When a (010)-oriented MgAl5 surface in C2/m, #12 (8.8 Å film) is calculated with SevenNet-0 (machine-learned potential), the γ_surf is 0.65 J m-2.
When a (100)-oriented TiW surface in Cmmm, #65 (7.8 Å film) is calculated with DFT-LDA, the γ_surf is 2.98 J m-2.
We ran DFT-LDA on a (10-10)-oriented CoAg surface in R-3m, #166 (3.9 Å film) (remark: doubtful: it includes the strain energy of another functional's geometry) and found that its γ_surf is 1.82 J m-2.
When a (100)-oriented WMnAs surface in P4/nmm, #129 (9.4 Å film) is calculated with GGA-PBE (remark: doubtful), the γ_surf is 1.72 J m-2.
When a (11-20)-oriented CdZn2Se3 surface in P3m1, #156 (4.0 Å film) is calculated with DFT-LDA, the γ_surf is 0.40 J m-2.
When a (100)-oriented Ga2AlAs2Sb surface in I-4m2, #119 (6.3 Å film) is calculated with MS2 (remark: doubtful: it includes the strain energy of another functional's geometry), the γ_surf is 0.73 J m-2.
When a (100)-oriented WMoSi4 surface in C2/m, #12 (12.2 Å film) is calculated with RPBE (remark: doubtful: it includes the strain energy of another functional's geometry), the γ_surf is 2.24 J m-2.
When a (11-20)-oriented WC-type tungsten mononitride surface (10.0 Å film) is calculated with PET-OMat-S (machine-learned potential), the γ_surf is 1.75 J m-2.
When the (001) surface of W4GaS8 in F-43m (4.9 Å film) is calculated with GGA-PBEsol (remark: doubtful: it includes the strain energy of another functional's geometry), the γ_surf is 0.69 J m-2.
We ran GGA-PBEsol on the (100) surface plane of CaN2 (calcium pernitride) in I4/mmm, #139 (7.1 Å film) and found that its γ_surf is 0.65 J m-2.
We ran PET-OMAD-S (machine-learned potential) on a (001)-oriented C49 zirconium disilicide surface (3.7 Å film) and found that its γ_surf is 1.74 J m-2.
When a (100)-oriented FeNiB2 surface in Pmn21, #31 (6.1 Å film) is calculated with GGA-PBEsol (remark: doubtful), the γ_surf is 3.38 J m-2.
We ran GGA-PBEsol on the (001) surface of HfTiO4 in P21 (5.1 Å film) and found that its γ_surf is 2.55 J m-2.
When a (010)-oriented MgCd2Te3 surface in Imm2, #44 (6.9 Å film) is calculated with PBE+D3 (remark: doubtful: it includes the strain energy of another functional's geometry), the γ_surf is 0.38 J m-2.
When a (100)-oriented epsilon-dititanium nitride surface (5.0 Å film) is calculated with SevenNet-0 (machine-learned potential), the γ_surf is 2.35 J m-2.
When a (0001)-oriented Cu3Sn surface in P63/mmc, #194 (6.4 Å film) is calculated with vdW-DF-cx (remark: doubtful: it includes the strain energy of another functional's geometry), the γ_surf is 1.44 J m-2.
We ran GGA-PBE on the (100) surface of TaNbN in P4/nmm (6.2 Å film) and found that its γ_surf is 2.37 J m-2.
When the (110) surface of rock-salt ZrN in Fm-3m (11.2 Å film) is calculated with SevenNet-0 (machine-learned potential), the γ_surf is 2.07 J m-2.
When a (0001)-oriented tellurium-I surface (17.9 Å film) is calculated with PBEsol+D3(BJ) (remark: doubtful: it includes the strain energy of another functional's geometry), the γ_surf is 0.76 J m-2.
We ran r²SCAN on the (010) surface of MgCdHgTe3 in Imm2 (6.9 Å film) and found that its γ_surf is 0.29 J m-2.
When the (11-20) surface of TaNbC2 in P-6m2 (4.5 Å film) is calculated with DFT-LDA, the γ_surf is 2.99 J m-2.
When a (010)-oriented Hf2TiCN2 surface in Imm2, #44 (4.5 Å film) is calculated with PET-OMat-S (machine-learned potential), the γ_surf is 1.35 J m-2.
We ran PBE+D3 on a (11-20)-oriented HgZnTe2 surface in P3m1, #156 (8.9 Å film) (remark: doubtful: it includes the strain energy of another functional's geometry) and found that its γ_surf is 0.26 J m-2.
When a (100)-oriented InGaAlN3 surface in P21, #4 (9.8 Å film) is calculated with DFT-LDA, the γ_surf is 2.10 J m-2.